DFT results

Task: estimate the r2SCAN result for Ca2NF (No. 141).
Answer: hole eff. mass (ab plane) 0.99 m_e and hole effective mass along the c axis 1.8 m_e

Task: estimate the r²SCAN+rVV10 result for CsLiCl2 (No. 15).
Answer: conduction-band effective mass 0.44 m_e

Q: What does r2SCAN give for YbPd (No. 62)?
A: The Yb-5d N(EF) per eV per Yb atom is 0.30, the Yb-4f N(EF) per eV per Yb atom is 3.64 and the Pd-4d N(EF) per eV per Pd atom is 0.11.

Q: What does r²SCAN+rVV10 shifted to the HSE06 gap give for C14H28CoN2O16P4 (P-1)?
A: The static refractive index n(0) is 1.56, the high-frequency relative permittivity is 2.43, the refractive index n (λ = 589 nm) is 1.57, the static electronic birefringence is 0.124, the Δn(589 nm) is 0.132 and the Abbe number is 69.

Task: estimate the r2SCAN result for ZrTi2Fe9 (No. 166).
Answer: mean Bader basin volume V_Bader of Zr 14.2 Å3, mean Bader basin volume V_Bader of Ti 11.1 Å3 and mean Bader basin volume V_Bader of Fe 13.9 Å3

Q: What does r2SCAN give for CeRh2O5 (No. 62)?
A: The occupation n_2p per O atom is 4.8 and the VBM-referenced center of mass of the occupied O 2p partial DOS is -4.37 eV.

Task: estimate the r²SCAN+rVV10 result for La2YScBi4 (P2/m).
Answer: mean Bader basin volume V_Bader of La 24.7 Å3, mean Bader basin volume V_Bader of Y 17.5 Å3, mean Bader basin volume V_Bader of Sc 13.6 Å3 and mean Bader basin volume V_Bader of Bi 45.0 Å3

Task: estimate the HSE06 result for Cs3KCu2P2 (No. 6).
Answer: calculated smallest direct band-gap energy Eg,dir 1.63 eV and calculated fundamental gap including spin–orbit effects 1.49 eV